Computed values

At the rigid-ion Morse (force field) level, Mg2ZnO3 (Immm) (+1.2% shear strain between [010] and [100]) shows a strain energy of 0.467 meV/atom and a stress in shear of 1.331 GPa.

At the DFT-r2SCAN level, CsKAg2O4 (C2) (-3% biaxial strain in the (001) plane) shows an atomic volume of 22 A^3/atom.